Simulation summary

Calculations on the reaction Sn(py)* + 4 F* → Sn vacancy + SnF4(py)(g) (py = pyridine) at a top Sn atom (originally bonded to 5 O and 1 F) on fluorinated rutile SnO2 (110) facet with 9.3 × 10¹⁴ F atoms/cm² (A = 1.29 nm² per surface cell) with rev-vdW-DF2//r2SCAN+rVV10 (remark: not checked against measurements; a state may be metastable; sensitive to the slab's thickness) yield a desorption energy of the volatile etch product of 3.08 eV.
Calculations on palladium at the Σ13 (431)[-111] symmetric tilt boundary of body-centered cubic Mo (areal solute density 1/1.01 nm⁻²) with r2SCAN (remark: not checked against measurements) yield an energy change on moving the solute from a substitutional site in bulk Mo to the free-surface site where cleavage leaves it of -1.69 eV.
Calculations on vacancy-assisted Si migration in RuAl (Pm-3m, no. 221) (starting from Si_Ru + V_Ru, lowest-energy pair with Si moved to the Al site) with r2SCAN (remark: not checked against measurements; the host rearranges differently round the pair and the lone vacancy) yield an Eb(solute–vacancy), with Eb > 0 for attraction of 1.26 eV.
Calculations on the β-Si3N4 (10-10) facet taken from the bare state to a loading of 2.3 adsorbed HBr per nm² (A = 1.32 nm² per surface cell) with r2SCAN+rVV10 (remark: a rebuilt layer, which a real surface needn't reach) yield a VBM of the upper half of the slab vs. vacuum of -5.60 eV and an E_LUMO − E_vac for the upper half of the slab of -2.64 eV.
Calculations on Ge migration by the vacancy mechanism in TiC (Fm-3m) (on C's site, paired with a vacancy of C) with RPBE on r2SCAN geometries (remark: the same calculation in r2SCAN missed its lab check) yield an activation energy for diffusion with a frozen-in vacancy concentration of 2.24 eV.
With r2SCAN, we obtain for an O atom (bonded to 2 In and 2 Ga; 3.35 Å from the defect) at an O vacancy with one H 2.2 Å away (charge -1; as H on metal; the missing O was bonded to 2 In and 1 Ga; the metals nearest to the vacant site are In at 1.4 Å, In at 1.9 Å, Ga at 2.9 Å, Zn at 3.0 Å and Ga at 3.1 Å) in low-density a-InGaZnO4 (ρ = 5.53 g/cm³) (remark: such values missed their lab check; a learned potential made the glass; it may ionize in a larger cell; metals trap two of the electrons, and in HSE06 such forms are almost never as stable as charge +1) a C_Q (e²qQ/h) of ¹⁷O of -2.96 MHz and an asymmetry parameter η of the electric field gradient tensor of 0.66.
Calculations on a pair made of a substitutional O impurity at the N site and a substitutional S impurity at the N site in wurtzite GaN (overall spin moment 1 μB when the defect charge is +1, 0 μB when it is 0) with DD-r2SCAN (remark: one charge is never the lowest (negative U); the pair isn't bound at some charges; one vibration describes it poorly; from an extrapolated curve; such barriers missed their lab check, and real ones can be far lower) yield an electron capture barrier from Marcus theory (initial charge state +1) of 0.08 eV and an Eb (Marcus), hole capture, q = 0 of 0.97 eV.
Calculations on a Cl atom (in AlCl2; bonded to Al, and to W of the surface) of the adsorbed product of the step AlCl3 → AlCl2* + Cl* on adsorbate-free W(110) (adsorbed at a surface density of 0.88 × 10¹⁴ per cm²) with r2SCAN+rVV10 (remark: the product may have lower forms) yield a bonded Cl–Al distance of 2.31 Å, a Cl–W(surf) bond length of 2.55 Å and a perpendicular height above the outermost heavy atom of the adsorbate-free substrate of 2.7 Å.
Calculations on the gas-phase dissociation Hf(NMe2)3(SMe) → Hf(NMe2)3 + SMe with ωB97M-V//ωB97X-D3(BJ) (remark: not checked against measurements) yield a bond dissociation energy at 0 K of 4.14 eV.
Calculations on near-interface oxygen vacancy in a-Y2O3/a-SiO2 (1.7 Å from interface 1 in a-Y2O3, coordinated by 4 Y) with HSE06 (remark: one site in one model; a metastable level; the glass itself may hold the carrier; not converged with the cell's size; a lower structure may be missing; this method missed its lab check) yield a thermodynamic charge-state transition energy (+2/+1) measured from the valence band top of amorphous Y2O3 of 4.49 eV, a separation between the amorphous Y2O3 conduction-band edge and the +2/+1 trap level, EC − Et of 0.67 eV, a thermodynamic charge-state transition energy (+2/+1) measured from the valence band top of amorphous SiO2 of 5.97 eV and a separation between the amorphous SiO2 conduction-band edge and the +2/+1 trap level, EC − Et of 1.50 eV.
Calculations on an ordered monolayer of the amine C6H7N (R-NH2 → RNH2*, R = phenyl) on bare Pd(111) (4.36 molecules per nm², 2 per cell) with rev-vdW-DF2 (remark: r2SCAN+rVV10's magnetism here may be an artefact; not every molecule is bonded to the surface) yield a mean number of adsorbate–substrate bonds of 0.5 per molecule and an adsorbate–surface N–Pd bond length of 2.16 Å.
Calculations on the reaction In-O-H* + Sn(NMe2)4 → In-O-Sn(NMe2)3* + HNMe2 (next cycle's ligand exchange; following O-H* + InMe3 → O-InMe2* + CH4 and then O-InMe2* + H2O → O-InMe(OH)* + CH4 and then O-InMe(OH)* + H2O → O-In(OH)2* + CH4; the grafted In is bonded to one O and one OH of the surface) on α-cristobalite SiO2(101) with 4.9 single silanols per nm² (1.63 nm² cell) with rev-vdW-DF2//r2SCAN+rVV10 (remark: not checked against measurements; the starting surface has a lower form) yield a ΔE_ads of the pre-reaction complex (negative when bound) of -2.02 eV, a reaction energy from separated reactants to separated products of -1.42 eV, a net energy change from isolated reactants to isolated products at the most favorable site examined of -1.49 eV, a reaction energy ΔEr before product desorption, referenced to the separated reactants of -2.06 eV and an energy cost of releasing the product molecule from the surface into the gas phase of 0.64 eV.
With optB86b-vdW on r2SCAN geometries, we obtain for Cr solute in W2C (P-31m, no. 162) (chemical potentials bounded by the elemental phases or spontaneous vacancy formation, competing compounds not considered) (remark: not checked against measurements) an equilibrium Ea for interstitial diffusion from the ground-state site, W-rich of 5.00 eV and an equilibrium Ea for interstitial diffusion from the ground-state site, C-rich of 5.08 eV.
Calculations on a pair made of a substitutional Ba impurity at the Hf site and a substitutional Zr impurity at the Hf site in monoclinic HfO2 (charge -1, spin 1/2, about C1 symmetry, nucleus: Zr with 7 O at 1.93 to 2.28 Å, part of the defect, 4.68 Å from the atom with the most spin) with PBEsol on HSE06 geometries (remark: this charge is never the stable one; the isotropic part lacks core polarization) yield an anisotropic component (A∥ − A_iso)/2 of the ⁹¹Zr hyperfine tensor of -0.08 MHz.
Calculations on N on O's site next to Ti on Mg's site in MgO (Fm-3m) (charge +1, C4v symmetry) with PBEsol at r2SCAN's lattice yield a d(N–Ti) at the defect of 1.813 Å.
Calculations on a single Mg adatom at a square-microfacet (A-type) step on the Ag(111) surface with PBEsol (remark: the same calculation in r2SCAN+rVV10 missed its lab check on metal adatoms) yield an atomic adsorption energy at the ascending step edge, relative to the free atom (negative if bound) of -2.201 eV.
Calculations on the reaction NH2N(CH3)2(g) → NH2* + N(CH3)2* (dissociative adsorption; NH2 goes to the In atom and N(CH3)2 to the N atom) at two bonded surface atoms (bare In and bare N) on clean (10-10)-oriented InN surface (lateral cell area of 1.61 nm²) with transition-state theory on r2SCAN+rVV10 (remark: this method missed its lab check on barriers; a carrier lies partly on the slab's underside; a higher saddle may lie on the way) yield a log₁₀ of the rate of crossing the barrier from the gas, per free site, in s⁻¹, at p = 1 Torr and T = 550 °C of -3.2, a log₁₀ of the rate of crossing the barrier from the gas, per free site, in s⁻¹, at p = 1 Torr and T = 700 °C of -2.6, a log10 k_ads→TS (k in s⁻¹) at 400 °C of -5.6, a log10 k_ads→TS (k in s⁻¹) at 550 °C of -2.2 and a log10 k_ads→TS (k in s⁻¹) at 700 °C of 0.2.
With binary-encounter-Bethe (BEB) theory on Hartree-Fock orbitals with an ωB97M-V threshold, we obtain for gaseous B(iPr)3 (name: triisopropylborane) (remark: not checked against measurements) an electron energy at the peak of the ionisation cross section of 74 eV.
With B3LYP-D4/C-PCM with no outer waters, we obtain for [Hg(C3H3O4)(H2O)4]+ in aqueous media (distorted trigonal bipyramidal, singlet, ligand bound by 1 carboxyl O, protonated at carboxyl O; ligand, in any protonation state: malonate) a d(Hg–O_carboxyl) of 2.189 Å, a shortest Hg–Ow bond distance of 2.356 Å and a Hg–H2O bond length (max) of 2.550 Å.
With spin-polarized r2SCAN+rVV10 on geometries relaxed without spin, we obtain for a wurtzite Ga0.67Sc0.33N(0001) slab between two CoAl(110) contacts held at equal potential (8-cation-plane alloy film, zigzag-chain minority-cation order, CsCl-type CoAl strained to match, abrupt contacts, single-domain state) (remark: the same calculation in r2SCAN+rVV10 missed its lab check; the electrode is strained by up to 6.6%; includes any change in the interface's bonding) a ΔΦB for electrons (P away from electrode − P toward electrode) of -0.75 eV.
Calculations on Ru (Fm-3m, no. 225) ([100] tensile test under a steady hydrostatic tensile preload of 2 GPa, otherwise free to deform, stress and strain zeroed after preloading) with r2SCAN (remark: past the first instability in r2SCAN) yield a lowest phonon frequency at 7.5% tensile strain (small-supercell wavevectors, translational modes excluded, negative if imaginary) of -1.43 THz, a lowest phonon frequency at 12.5% tensile strain (small-supercell wavevectors, translational modes excluded, negative if imaginary) of -3.21 THz and a lowest phonon frequency at 20% tensile strain (small-supercell wavevectors, translational modes excluded, negative if imaginary) of -4.28 THz.
Calculations on an ordered monolayer of the carboxylic acid C12H25NO2 (R-COOH → RCOO* + ½ H2, R = 11-aminoundecyl) on bare Rh(111) substrate (Γ = 4.02 molecules nm⁻², 1/cell) with optB88-vdW on rev-vdW-DF2 geometries (remark: this kind of calculation missed its lab check; such changes were mostly too negative; noisy by about 0.05 eV) yield a work function difference (coated minus uncoated) of -1.22 eV.
With r2SCAN+rVV10, we obtain for the reaction CCTBA → CO* + C11H10Co2O5* (dissociative adsorption) on bare Ir(111) (1.02 nm² cell) a ZPE contribution to the adsorption energy of the precursor state before reaction of 0.00 eV and a ΔE_ZPE of the product state, referenced to the separated reactants of -0.08 eV.
Calculations on the reaction O-H* + AlCl3 → O-AlCl2* + HCl (first ligand exchange) on hydroxylated wurtzite ZnO(10-10) with 3.0 singly coordinated (terminal) OH, 3.0 bridging OH and 3.0 H2O per nm² (lateral cell area of 1.34 nm²) with rev-vdW-DF2//r2SCAN+rVV10 (remark: r2SCAN+rVV10 missed its lab check on barriers; other bonds change too) yield an activation barrier from an intermediate of 0.70 eV, a transition-state energy relative to the separated reactants of -1.74 eV, a ΔE‡_rev (referenced to an intermediate) of 0.76 eV and an Ea,overall incl. desorption (largest energy increase from any state to a later one) of 0.94 eV.
With r2SCAN with half a core hole, we obtain for an O atom (neighbours Zn at 1.98 Å (which has 4 O), In at 2.10 Å (5 O), Zn at 2.12 Å (5 O), In at 2.23 Å (5 O)) in amorphous indium-zinc oxide (1:2 In:Zn) (quenched, defect-free, sample ID 4, 1 eV broadening applied, energy calibrant: measured ZnO peak) (remark: such values missed their lab check; a learned potential made the glass) an oxygen K-edge XAS onset (0.25 Mb cross-section threshold) of 531.35 eV, a normalized first moment of the O K-edge XAS spectrum over 528–548 eV of 538.58 eV, an energy position of peak 1 of 4 in the O K-edge X-ray absorption near-edge structure of 534.3 eV, a position of the 2nd of 4 oxygen K-edge absorption peaks of 536.8 eV, an energy of the 3rd of 4 absorption maxima at the oxygen K edge of 541.6 eV and an O K-edge NEXAFS peak position (4th of 4) of 544.3 eV.
Calculations on SiMe3(NMe2) adsorbed on AlN(10-10), with one F on each top Al and one H on each top N (intact molecule, surface coverage 1.08 nm^-2) with r2SCAN+rVV10 yield a slab deformation energy of 0.02 eV, an adsorbate contribution to the deformation energy of 0.02 eV, an adsorbate-slab interaction energy, excluding deformation energies of -0.67 eV and a ΔEc,nl on adsorption (nonlocal dispersion term) of -0.38 eV.
Calculations on a bilayer of BiTeBr (Br-Bi-Te from the bottom) on BiTeBr (Te-Bi-Br from the bottom) in AbC BcA stacking (stacking notation starts at the bottom, capitals mark anions) with optB86b-vdW (remark: not checked against measurements; sensitive to the choice of valence shells) yield an E − E(AbC AbC) of 2.45 meV per unit cell and an interlayer spacing d (between the facing atomic planes) of 2.970 Å.
Calculations on Zn2SnO4 (P4122) with Mo on 6.25% of the Zn sites (1.5×10²¹ cm⁻³) (periodic array of neutral dopants, site beside 6 O, at the undoped r2SCAN lattice, no spin-orbit coupling) with TASK on r2SCAN geometries (remark: not checked against measurements) yield a Fermi level position above the conduction band edge of the undoped host in the rigid-band approximation (RBA) at the same electron count of 1.286 eV and a N(EF) of the undoped host with rigid bands filled to the same electron concentration of 2.3e+21 per eV per cm³.
Calculations on the band of the rock of CH3 bonded to O (4 modes per cell) at the reacting site after the step Si-H* + Si(nPr)(OMe)3 → Si-Si(nPr)(OMe)2* + MeOH on H-terminated Si(100)-(2×1) (one H per dimer atom) (A_cell = 1.2 nm²) with r2SCAN+rVV10 (remark: not checked against measurements; the product may have lower forms) yield an integrated IR absorption intensity per cell, polarised along the surface normal of 1.6 km/mol.
With r2SCAN+rVV10, we obtain for a neutral N atom on Si's site in Br-terminated Si(001)-(2×1) (lateral cell area of 2.36 nm²) (remark: this method missed its lab check) a segregation energy from the 9th atomic layer to the surface layer, with the displaced Br of that site given off as ½ Br2, negative if favorable of -0.21 eV.
Calculations on (0001)-oriented wurtzite Ga0.67Sc0.33N between short-circuited carbon-terminated TaC(111) electrodes (ferroelectric: 8 cation layers, single domain, ordering: zigzag minority-cation chains, electrodes: rock-salt TaC strained to the ferroelectric, interfaces: abrupt) with r2SCAN+rVV10 (remark: not checked against measurements) yield a Pz(mid-film structure) − Pz(layered hexagonal) at zero field of 116.3 μC/cm², an electric displacement at the centre of the film of 117.3 μC/cm², an εzz at the film center (relative to bulk at the same in-plane lattice) of 0.1 % and an average out-of-plane polar cation–anion displacement in the bulk of 0.58 Å.
Calculations on N on O's site with added H near the interface of amorphous SiO2 on amorphous InGaZnO4 (6.3 Å into the amorphous InGaZnO4 from interface 2) with HSE06 (remark: one site in one model; includes a wider rearrangement of the stack; an unsure charge correction; its depth differs with its charge; the passivant doesn't stay bonded at the defect; not checked against measurements) yield a binding energy (positive if bound) relative to interstitial H 6.0 Å into the amorphous InGaZnO4, Fermi level at the VBM of amorphous InGaZnO4 of 0.16 eV and an Eb(H) referenced to H interstitial 6.0 Å inside a-InGaZnO4, bound > 0, EF = midgap of a-InGaZnO4 of 0.16 eV.